HSE03 predicts that ordered Cd0.5Zn0.5O (P3m1) has a calculated band gap of 1.0 eV. PBE predicts that Li6SiMoO8 (Pm) (-1.5% biaxial strain in the (001) plane) (remark: doubtful) has a mean electron mass of 7.00 electron masses. PBE predicts that Ge3As4 (P6_3/m) has a volume of 28 Å³ per atom. optB88-vdW gives alpha-SnO (P4/nmm) a lowest optical phonon at the zone centre (negative if imaginary) of 100.5 cm⁻¹. PBE predicts that BiLi3 (Fm-3m) (at 2 GPa) has a hole mass (harmonic mean over directions) of 0.213 m_e. PBE gives ordered W0.5Mo0.5O3 (P4/mmm) a volume of 14 Å³ per atom. PET-OMat-S (machine-learned potential) predicts that Al3P2As (P3m1) (remark: without LO-TO splitting) has a top optical phonon of 427 cm⁻¹. PBE predicts that Sn2NiAuAg4 (P-4m2) (on the lattice of Ag4CuNiSn2) (remark: doubtful) has a density of states at the Fermi level of 0.396 states/eV per atom.